rubidium-intercalated graphite (RbC8) / r2SCAN+rVV10 / formation enthalpy -0.06 eV atom⁻¹ [experiment: formation enthalpy = -11.6 kcal/mol (298 K)]
monoclinic Na3VCl6 (P21/c) / DFT-PBE / formation enthalpy -1.61 eV atom⁻¹
Sr2HfZrO6 (C2/m) / DFT (r2SCAN) / formation enthalpy -3.62 eV atom⁻¹
orthorhombic ScAlGe (Cmcm) / DFT-PBE / formation enthalpy -0.59 eV atom⁻¹
triclinic Zr2Te4O11Cl2 (P-1) / r2SCAN+rVV10 / formation enthalpy -1.96 eV atom⁻¹
KGdCuO3 (C2/m) / DFT (r2SCAN) / formation enthalpy -2.23 eV atom⁻¹
CeNi2Al3 (P6/mmm) / DFT (r2SCAN) / formation enthalpy -0.61 eV atom⁻¹
orthorhombic Ba(ClO3)2 (Fdd2) / DFT (r2SCAN) / formation enthalpy -0.87 eV atom⁻¹ [experiment: Ba(ClO3)2 (phase not stated): formation enthalpy = -181.7 kcal/mol (298 K)]
monoclinic Co6Fe3Ge3O16 (Cm) / r2SCAN+U / formation enthalpy -1.58 eV atom⁻¹
tetragonal NaV2F6 (P4/nbm) / r2SCAN+U / formation enthalpy -3.09 eV atom⁻¹
NaAgSnSe2 (Pmn21) / HSEsol / formation enthalpy -0.59 eV atom⁻¹
monoclinic Hf2O3Cl2 (C2/m) / hybrid DFT (HSE06) / formation enthalpy -2.97 eV atom⁻¹
tetragonal GdMg4Au4 (I4/mmm) / DFT (r2SCAN) / formation enthalpy -0.60 eV atom⁻¹
tetragonal Mn2CoSnN (P4/mmm) / DFT (r2SCAN) / formation enthalpy -0.18 eV atom⁻¹
Cs2KAcI6 (R3) / r2SCAN+rVV10 / formation enthalpy -1.76 eV atom⁻¹
tetragonal Ta2S (P4/nmm) / r2SCAN+rVV10 / formation enthalpy -0.70 eV atom⁻¹
rhombohedral Ca4Mg4Co3H19 (R3) / DFT (r2SCAN) / formation enthalpy -0.44 eV atom⁻¹
cubic Li6AlMoO7F (F-43m) / DFT (r2SCAN) / formation enthalpy -2.34 eV atom⁻¹
orthorhombic BaGeO3 / hybrid DFT (HSE06) / formation enthalpy -2.36 eV atom⁻¹
tetragonal Cs2TlBiBr6 (I4/m) / r2SCAN+rVV10 / formation enthalpy -1.38 eV atom⁻¹
tetragonal LiRhIrAs (P4/nmm) / DFT (r2SCAN) / formation enthalpy -0.41 eV atom⁻¹
orthorhombic MgCo2Ga5 (Pnnm) / DFT-PBE / formation enthalpy -0.28 eV atom⁻¹
NaSnS2 (R-3m) / r2SCAN+rVV10 / formation enthalpy -0.83 eV atom⁻¹
orthorhombic KGdZnS3 (Cmcm) / DFT-PBE / formation enthalpy -1.52 eV atom⁻¹